## amorphous SiO2 surface model (OH coverage = 4.1 nm⁻²), loss peak (mostly the rock of CH2 bonded to C and N) in the infrared difference spectrum (after less before, reacting groups only, field normal to the surface, 20 cm-1 line width) of the step O-H* + O-Hf(NEtMe)3* → (O)2Hf(NEtMe)2* + HNEtMe (earlier: Hf(NEtMe)4 binds at O-H and loses NEtMe as HNEtMe), in-plane cell area of 1.5 nm²
r²SCAN+rVV10 results
remark: such values missed their lab check in r2SCAN+rVV10; one small patch, and a learned potential made the glass; the product may have lower forms
harmonic wavenumber: 1167 cm^-1

## the gas-phase dissociative ionization e⁻ + Mo(NtBu)H2 → MoH2 + NtBu⁺ (rearranged) + 2 e⁻
ωB97M-V//ωB97X-D3(BJ) results
remark: not checked against measurements; unsure, as CCSD(T) disagrees
0 K thermochemical limit for the reaction: 10.39 eV